Simulation summary

A Ru_B center in zinc-blende boron nitride (q = +1, no scattering by free electrons or holes) was studied in r²SCAN + T-matrix and Boltzmann transport (remark: this method missed its lab check on dopants that give free carriers; the defect's scattering is probably a little low), where its lattice thermal conductivity at 300 K (1e17 defects/cm³) equals 809 W/(m K), its lattice thermal conductivity at 300 K (1e18 defects/cm³) equals 779 W/(m K), its lattice thermal conductivity at 300 K (1e19 defects/cm³) equals 660 W/(m K), its lattice thermal conductivity at 300 K (1e20 defects/cm³) equals 340 W/(m K) and its lattice thermal conductivity at 300 K (1e21 defects/cm³) equals 90.0 W/(m K). Within LAK on r²SCAN geometries, an In atom (bonded to 6 O; 3.85 Å from the defect) at an O vacancy (charge +2; the missing O was bonded to 3 In and 1 Zn; nearest metals In at 2.2 Å, Zn at 2.3 Å, In at 2.4 Å, In at 2.6 Å and Ga at 3.1 Å) in amorphous InGaZnO4 (remark: such values missed their lab check, which had only other elements; a learned potential made the glass) is found to have a quadrupole coupling C_Q of ¹¹⁵In of 299 MHz.